Computed values

Q: What does DFT-PBEsol give for Cs$_{2}$AgI (space group P4/mmm, #123)?
A: The calculated direct band gap is 1.522 eV.

Task: estimate the MS2 result for PdPbF6 (space group R-3) (-1% biaxial strain in the (0001) plane).
Answer: calculated direct band gap 2.508 eV

Task: estimate the hybrid DFT (HSE06) result for KCaYF6 (space group P-6).
Answer: calculated direct band gap 9.684 eV, directionally averaged hole effective mass (harmonic mean) 5.620 mₑ, G$_{Hill}$ 36.80 GPa, Hill Young's modulus E$_{H}$ 94.94 GPa, Voigt-Reuss-Hill Poisson ratio ν$_{VRH}$ 0.290 and v$_{L}$ (polycrystal) 5.656 km s⁻¹

Q: What does GLLB-SC give for BeC$_{2}$ (space group P4$_{2}$/mnm, #136)?
A: The calculated direct band gap is 3.009 eV.

Q: What does HSEsol give for HfRuIrAl (space group F$\bar{4}$3m, #216) (-1% uniaxial strain along [111])?
A: The calculated direct band gap is 0.590 eV, the strain energy E$_{s}$ is 1.806 meV/atom and the axial stress under uniaxial loading (tensile positive) is -3.856 GPa.

Q: What does DD-RSH-CAM give for BeTe (space group P$\bar{3}$m1, #164)?
A: The calculated direct band gap is 3.572 eV.
In the lab, BeTe (F-43m) shows a smallest direct gap of 4.2 eV.

Q: What does hybrid DFT (HSE06) give for CdZn2S2Te (space group Imm2)?
A: The calculated direct band gap is 1.616 eV.

Q: What does DFT (r2SCAN) give for ordered Cd$_{0.4}$Zn$_{0.6}$S$_{0.4}$Se$_{0.6}$ (space group Imm2, #44) (+1.5% biaxial strain in the (001) plane)?
A: The calculated direct band gap is 1.506 eV.

Task: estimate the hybrid DFT (HSE06) result for TlPS$_{2}$TeSe (space group P1, #1).
Answer: calculated direct band gap 1.532 eV

Q: What does evGW0@r2SCAN give for HfAuAl (space group F$\bar{4}$3m, #216)?
A: The calculated direct band gap is 1.282 eV.

Q: What does DD-RSH-CAM give for Ca$_{4}$O$_{3}$F$_{2}$ (space group C2/m, #12)?
A: The calculated direct band gap is 7.975 eV.

Q: What does HISS give for AlSb (space group P42/mnm)?
A: The calculated direct band gap is 1.778 eV.
When AlSb (F-43m) is measured, the smallest direct gap is 2.22 eV (300 K, optical).